Within HSE06, Ni4CuPt3 (space group #25) is found to have a DOS near E_F (about ±0.2 eV) of 0.324 states/eV per atom, a spin polarisation of the electronic states near the Fermi level of -18.50 % and a maximum spin magnetic moment on a single atom of 1.334 μB.